DFT results

crystal & system & method & remark & result \\
\hline
alpha-aluminium oxide & calcium–copper complex (Ca$_{Al}$–Cu$_{i}$), charge 0, atom: Ca with 6 O at 2.06 to 2.40 Å, part of the defect & HSE06 ΔSCF on r2SCAN geometries & such values missed their lab check, which had only other elements & Ca 2p core-level binding energy shift relative to substitutional Ca on the Al site in charge state -1 0.67 eV \\
wurtzite aluminum nitride & calcium–vacancy complex (Ca$_{Al}$–Va$_{N}$), charge +2, atom: Ca with 4 N at 2.21 to 2.86 Å, part of the defect & HSE06 ΔSCF on r2SCAN geometries & such values missed their lab check, which had only other elements & Ca 2p core-level binding energy shift relative to substitutional Ca on the Al site in charge state -1 2.91 eV \\
fluorite calcium fluoride & lanthanum–hydrogen complex (La$_{Ca}$–H$_{i}$), charge 0, atom: Ca with 8 F at 2.34 to 2.42 Å, 2.7 Å from the defect & PBEsol ΔSCF on r2SCAN geometries & such values missed their lab check, which had only other elements & Ca 2p XPS chemical shift relative to the defect-free host -0.21 eV \\